When the aqueous equilibrium [WO4]²⁻ + H3PO4 + H2O ⇌ [WO2(HPO4)(OH)2(H2O)]²⁻ (ligand, in any protonation state: phosphate) is calculated with ωB97M-V/SMD//B3LYP-D4 with 12 explicit outer waters plus a DLPNO-CCSD(T) correction found without them (remark: not checked against measurements, and ωB97M-V/SMD's mean absolute error on binding constants is 1.8 log units), the log10(K_eq) at T = 25 °C is 5.0.

We ran DLPNO-CCSD(T)/CBS//B3LYP-D4 plus ωB97M-V/SMD solvation with no outer waters on the aqueous equilibrium [Sb(HO2)(OH)5]⁻ + H2O2 ⇌ [Sb(HO2)2(OH)4]⁻ + H2O (ligand, in any protonation state: peroxide) (remark: not checked against measurements, and ωB97M-V/SMD's mean absolute error on binding constants is 8.1 log units) and found that its log10(K_eq) at T = 25 °C is -0.9.

We ran PBE0-D3(BJ)/SMD//B3LYP-D4 with no outer waters on the reaction [MoO2(OH)2(H2O)] + C7H6O3 ⇌ [MoO2(C7H5O3)(OH)(H2O)] + H2O in aqueous solution (ligand, in any protonation state: salicylate) (remark: not checked against measurements, and ωB97M-V/SMD's mean absolute error on binding constants is 8.1 log units) and found that its log10(K_eq) at T = 25 °C is 0.0.

We ran ωB97M-V/C-PCM//B3LYP-D4 with no outer waters on the aqueous conversion of [Zr(OH)4(H2O)2] and H2O2 into [Zr(O2)(OH)2(H2O)2] with elimination of 2 H2O (ligand, in any protonation state: peroxide) (remark: not checked against measurements, and ωB97M-V/SMD's mean absolute error on binding constants is 8.1 log units) and found that its log10(K_eq) at T = 25 °C is -1.3.

We ran ωB97M-V/SMD//B3LYP-D4 with 12 explicit outer waters plus a DLPNO-CCSD(T) correction found without them on the reaction [MoO2F(OH)(H2O)2] + HF ⇌ [MoO2F2(H2O)2] + H2O in aqueous solution (remark: not checked against measurements, and ωB97M-V/SMD's mean absolute error on binding constants is 1.8 log units) and found that its log10(K_eq) at T = 25 °C is 2.2.

We ran ωB97M-V/SMD//B3LYP-D4 with 12 explicit outer waters plus a DLPNO-CCSD(T) correction found without them on the reaction [NbO(OH)3(H2O)2] + NH2OH ⇌ [NbO(NH2OH)(OH)3(H2O)] + H2O in aqueous solution (ligand, in any protonation state: hydroxylamine) (remark: not checked against measurements, and ωB97M-V/SMD's mean absolute error on binding constants is 1.8 log units) and found that its log10(K_eq) at T = 25 °C is 4.3.

We ran PBE0-D3(BJ)/SMD//B3LYP-D4 with no outer waters on the aqueous equilibrium [NbO(OH)4(H2O)]⁻ + C2H2O4 ⇌ [NbO(C2O4)(OH)2(H2O)]⁻ + 2 H2O (ligand, in any protonation state: oxalate) (remark: not checked against measurements, and ωB97M-V/SMD's mean absolute error on binding constants is 8.1 log units) and found that its log10(K_eq) at T = 25 °C is 19.5.

We ran DLPNO-CCSD(T)/CBS//B3LYP-D4 plus ωB97M-V/SMD solvation with no outer waters and a literature proton hydration energy on the addition of H⁺ and HCO3⁻ to [Hf(OH)4(H2O)2](aq) with loss of H2O to produce [Hf(CO3)(OH)2(H2O)3](aq) (ligand, in any protonation state: carbonate) (remark: not checked against measurements, and ωB97M-V/SMD's mean absolute error on binding constants is 8.1 log units) and found that its log10(K_eq) at T = 25 °C is 12.5.